Simulation summary

Al3 Ru2 [I4/mmm, No. 139], helium interstitial defect, in equilibrium with helium at 1 bar, assuming no compound precipitates; RPBE on rescaled r2SCAN geometries (remark: not checked against measurements); log10 of the solubility in He atoms per host atom (100 °C) -65.5; log10 of the solubility in He atoms per host atom (400 °C) -39.3; log10 of the solubility in He atoms per host atom (800 °C) -27.0
C1 Ta1 [Fm-3m, No. 225], helium interstitial defect, in equilibrium with helium at 1 bar, assuming no compound precipitates; DFT-r2SCAN (remark: not checked against measurements); log10 of the solubility in He atoms per host atom (100 °C) -87.7; log10 of the solubility in He atoms per host atom (400 °C) -51.5; log10 of the solubility in He atoms per host atom (800 °C) -34.8